Computed values

| Compound | Space group | System | Theory | Remark | Result |
|---|---|---|---|---|---|
| wurtzite AlN | P63mc | Ga on Al's site next to Li on Al's site, charge 0, spin 1, about Cs symmetry, nucleus: Al with 4 N at 1.86 to 1.89 Å, 1.89 Å from the atom with the most spin, mean of 2 alike | r²SCAN on HSE06 geometries | - | net spin on the atom (in its Voronoi cell) -0.003 electrons |
| rutile tin(IV) oxide | P4₂/mnm, tetragonal | N_O-N_O, charge -1, spin 1/2, about Cs symmetry, nucleus: Sn with 5 O at 2.05 to 2.08 Å and 1 N at 2.11 Å, 2.11 Å from the atom with the most spin, mean of 2 alike | DD-PBE0 on HSE06 geometries | - | net spin on the atom (in its Voronoi cell) -0.005 electrons |
| monoclinic hafnium(IV) oxide | P2₁/c, monoclinic | Ba_Hf, charge -1, spin 1/2, about C1 symmetry, nucleus: Hf with 7 O at 2.04 to 2.21 Å, 2.16 Å from the atom with the most spin | DD-PBE0 on HSE06 geometries | this charge is never the stable one | net spin on the atom (in its Voronoi cell) -0.006 electrons |
| zinc blende gallium monophosphide | - | Cd_Ga-O_P, charge -1, spin 1/2, about C3v symmetry, nucleus: Ga with 1 O at 2.05 Å and 3 P at 2.38 to 2.40 Å, with the most spin, mean of 3 alike | PBEsol on HSE06 geometries | this charge is never the stable one; probably depends on the cell's size | net spin on the atom (in its Voronoi cell) 0.092 electrons |
| 4H-carborundum | P6₃mc, hexagonal | Be_Si-F_C, 4H polytype, charge 0, spin 1/2, on the hexagonal site of Si and the quasi-cubic site of C, about C1 symmetry, nucleus: Si with 3 C at 1.83 to 1.85 Å and 1 F at 1.85 Å, 3.45 Å from the atom with the most spin | PBEsol on HSE06 geometries | this charge is never the stable one | net spin on the atom (in its Voronoi cell) 0.046 electrons |
| zinc blende Si₀.₅Ge₀.₅ | - | Re_Si, an ordered alloy, charge +1, spin 1, about Td symmetry, nucleus: Si with 4 Ge at 2.40 Å, 7.85 Å from the atom with the most spin, mean of 12 alike | HSE | a mean over unlike nuclei or directions | net spin on the atom (in its Voronoi cell) 0.000 electrons |
| hafnon (hafnium(IV) silicate) | - | P_Si-V_Hf, charge 0, spin 1/2, about C1 symmetry, nucleus: P with 4 O at 1.50 to 1.56 Å, part of the defect, 4.4 Å from the atom with the most spin | DD-PBE0 on HSE06 geometries | this charge is never the stable one | net spin on the atom (in its Voronoi cell) 0.000 electrons |
| alpha-quartz silicon(IV) oxide | P3₂21, trigonal | Pb_Si, charge -1, spin 1/2, about C1 symmetry, nucleus: Pb with 4 O at 2.10 to 2.18 Å, part of the defect and with the most spin | PBEsol on HSE06 geometries | - | net spin on the atom (in its Voronoi cell) 0.301 electrons |
| sinoite (disilicon dinitride oxide) | - | C_N-P_Si, charge -1, spin 1/2, about C1 symmetry, nucleus: Si with 1 O at 1.63 Å and 3 N at 1.73 to 1.75 Å, 2.99 Å from the atom with the most spin | r²SCAN on HSE06 geometries | this charge is never the stable one | net spin on the atom (in its Voronoi cell) 0.005 electrons |
| ordered Hf₀.₅Zr₀.₅O₂ | Pc, monoclinic | W_Hf-Hᵢ, polar orthorhombic phase, Hf and Zr in alternate (001) planes, charge +1, spin 1, about C1 symmetry, nucleus: Hf with 7 O at 2.04 to 2.24 Å, 3.42 Å from the atom with the most spin | DD-PBE0 on HSE06 geometries | - | net spin on the atom (in its Voronoi cell) 0.004 electrons |
| hexagonal lanthanum sesquioxide | - | Co_La, charge 0, spin 2, about Cs symmetry, nucleus: La with 7 O at 2.37 to 2.83 Å, 3.95 Å from the atom with the most spin, mean of 2 alike | PBEsol on HSE06 geometries | - | net spin on the atom (in its Voronoi cell) 0.007 electrons |
| β-trisilicon tetranitride | P6₃/m, hexagonal | Pb_Si, charge -1, spin 1/2, about Cs symmetry, nucleus: Pb with 4 N at 2.12 to 2.15 Å, part of the defect and with the most spin | r²SCAN on HSE06 geometries | this charge is never the stable one | net spin on the atom (in its Voronoi cell) 0.287 electrons |
| C | Fd-3m | Mg on C's site next to Sn on C's site, charge -1, spin 1/2, about C1 symmetry, nucleus: Sn with 6 C at 1.99 to 2.31 Å and 1 Mg at 2.30 Å, part of the defect, 3.47 Å from the atom with the most spin | HSE | - | net spin on the atom (in its Voronoi cell) 0.005 electrons; net s spin on the atom (in its PAW sphere) 0.001 electrons; net p spin on the atom (in its PAW sphere) 0.003 electrons; net d spin on the atom (in its PAW sphere) 0.002 electrons |
| α-aluminum(III) oxide | R3̄c, rhombohedral | Hf_Al-V_Al, charge -3, spin 1/2, about C1 symmetry, nucleus: Al with 6 O at 1.86 to 1.95 Å, part of the defect, 3.58 Å from the atom with the most spin | PBEsol on HSE06 geometries | - | net spin on the atom (in its Voronoi cell) 0.001 electrons |
| ZrSiO₄ (zirconium(IV) silicate) | I4₁/amd, tetragonal | Y_Zr-Y_Zr, charge -1, spin 1/2, about Cs symmetry, nucleus: Y with 8 O at 2.17 to 2.39 Å, part of the defect, 2.34 Å from the atom with the most spin | DD-PBE0 on HSE06 geometries | - | net spin on the atom (in its Voronoi cell) -0.004 electrons |
| monoclinic zirconium(IV) oxide | - | Ta_Zr-Y_Zr, charge -1, spin 1/2, about C1 symmetry, nucleus: Y with 7 O at 2.18 to 2.37 Å, part of the defect, 3.34 Å from the atom with the most spin | HSE | - | net spin on the atom (in its Voronoi cell) 0.000 electrons |